{"compound": "Mg2B2O5", "space_group": "P-1", "method": "r²SCAN", "formation energy [eV per atom]": -2.86}
{"compound": "LiCuAl2Te4", "space_group": "I-4, #82", "method": "r²SCAN", "formation energy [eV per atom]": -0.63}